DFT results

* Ce₂ZrO₆ in #164: DFT (PBE) softest optical mode frequency at q = 0 (negative if unstable) 44.33 cm^-1, average ε∞ 7.370, n_avg (long-wavelength limit, mean over directions) 2.715
* GeSSe, two-dimensional (2D) nanosheet, biaxially strained in plane by -1.5%: PET-OMat-S (machine-learned potential) softest optical mode frequency at q = 0 (negative if unstable) 126.8 cm^-1
* niobium phosphide (NbP) in #109, -3% axial strain along [110] at fixed cross-section: DFT (PBEsol) softest optical mode frequency at q = 0 (negative if unstable) 191.1 cm^-1
* Sr2HfSnO6 in P4/m: DFT (PBEsol) softest optical mode frequency at q = 0 (negative if unstable) 54.98 cm^-1, average ε∞ 4.301, n_avg (long-wavelength limit, mean over directions) 2.074, ne − no 0.008
* ZrTi3Nb2N6 in P4/mmm: PET-OMat-S (machine-learned potential) softest optical mode frequency at q = 0 (negative if unstable) -57.00 cm^-1
* NbCoTe₂, two-dimensional (2D) nanosheet, biaxially strained in plane by +2%: MACE-MPA-0 (machine-learned potential) softest optical mode frequency at q = 0 (negative if unstable) 32.52 cm^-1
* carbon (C), two-dimensional (2D) nanosheet: PET-MAD-S 1.6 (machine-learned potential) softest optical mode frequency at q = 0 (negative if unstable) 816.0 cm^-1
* NaSb in #123, in the unit cell of NaPb: MACE-MPA-0 (machine-learned potential) softest optical mode frequency at q = 0 (negative if unstable) 85.78 cm^-1
* ReSSe in #187: PBE+D3(BJ) softest optical mode frequency at q = 0 (negative if unstable) 28.63 cm^-1
* HfRu5N6 in P-6m2: MACE-MPA-0 (machine-learned potential) (remark: doubtful: it relaxed to a cell whose proportions differ from the given one's by over 8%) softest optical mode frequency at q = 0 (negative if unstable) -55.80 cm^-1
* Ga₂AlBN₄ in #8: rVV10 softest optical mode frequency at q = 0 (negative if unstable) -60.14 cm^-1
* HfZrO4 in P-4m2, at 9 GPa: vdW-DF softest optical mode frequency at q = 0 (negative if unstable) 99.51 cm^-1